Calculated properties

Formula; Symmetry; Case; Method; Theoretical band gap [eV]
Nb2IrCo3; R-3m; on the lattice of Zr2IrCo3; r2SCAN+rVV10; 0.0